Simulation summary

Q: What does r2SCAN+rVV10 give for orthorhombic I₂Pt in Cmce (temperature: 300)?
A: The r2SCAN BTE 4ph share of heat-carrying phonon scattering at room temperature is 11.4 % and the mean free path above which phonons carry half of the heat at room temperature (Boltzmann transport, r²SCAN) is 36.0 nm.

Task: estimate the HSE06 result for cubic CdPo in F-43m.
Answer: theoretical minimum direct energy gap 0.14 eV

Task: estimate the r2SCAN result for monoclinic C₃Hf₂Mo₂ in C2/m.
Answer: mean imaginary relative permittivity ε″ due to interband transitions in the 800–2500 nm range 23.0, mean absorption cross section per unit volume of a small sphere in water at wavelengths from 700 to 1350 nm 5.7 μm² per μm³ and mean absorption cross section per unit volume of a small sphere in water at wavelengths from 400 to 700 nm 12.4 μm² per μm³

Task: estimate the r2SCAN+rVV10 result for Li4In7AlGe4Sb4 in P3m1.
Answer: volume 25.6 Å³ per atom

Task: estimate the r2SCAN result for cubic AgCl in F-43m (without spin polarization).
Answer: calculated density 4.43 g/cm3 and cohesive energy of the solid 2.66 eV per atom
Measurements on AgCl (NaCl type, Fm-3m) find a cohesive energy of 127.5 kcal/mol. Measurements on AgCl (cerargyrite, Fm-3m) find a density of 5.56 g/cm³ (given as specific gravity).

Q: What does r2SCAN give for orthorhombic CdIn₂O₆Si in Cmc2₁?
A: The calculated density is 6.32 g/cm3 and the cohesive energy of the solid is 4.80 eV per atom.

Q: What does AMSET without the carriers' screening of phonons (r2SCAN's bands fitted to HSE06's, with spin-orbit coupling) give for Ag3Cu3Ta2Te8 in R3m (temperature: 600, bands: hse06, carriers: electrons, doping: 19)?
A: The POP share of the total electron scattering rate at 600 K (pure crystal) is 71 %, the polar optical phonon scattering rate of electrons in the pure crystal at 600 K is 48.6 per ps and the AMSET thermopower at n = 10¹⁹ cm⁻³ and T = 600 K is -478 uV/K.

Q: What does r2SCAN give for hexagonal Ni₂SbTe₂ in P6₃/mmc?
A: The shear modulus is 18 GPa and the modulus of elasticity is 48 GPa.

Task: estimate the r2SCAN result for trigonal C₂Ga₆Ta₉W in P312.
Answer: calculated density 13.91 g/cm3, energy above the convex hull of competing phases -2 meV/atom, cohesive energy of the solid 6.65 eV per atom and DOS at the Fermi level 0.28 per eV per atom

Q: What does r2SCAN+rVV10 give for AlSi8S in P-3m1 (temperature: 300)?
A: The c-axis lattice thermal conductivity at room temperature from the Boltzmann transport equation with r2SCAN is 4.13 W/m-K.

Task: estimate the r2SCAN result for GaP2 in Cmc21.
Answer: volume 21.1 Å³ per atom

Task: estimate the HSE06 result for BeTe in F-43m.
Answer: theoretical energy gap 2.67 eV
Experiment gives it a band gap of 2.8 eV (indirect).

Task: estimate the r2SCAN result for TlZn3O4 in I-42m (remark: the magnetic order is undecided).
Answer: highest magnetic moment on any atom 0.08 μB, saturation magnetization 0.06 T and Fermi-level spin polarization magnitude 58 %

Task: estimate the isotropic Eliashberg theory in r2SCAN result for Zr8Tc in C2/m.
Answer: isotropic Migdal–Eliashberg critical temperature 5.7 K

Task: estimate the r2SCAN result for ZrSnO4 in P2/c.
Answer: shear modulus 79 GPa and modulus of elasticity 206 GPa

Q: What does r2SCAN give for the (2-1-13) surface of V3ON in R-3?
A: The surface energy σ is 1.80 J/m^2.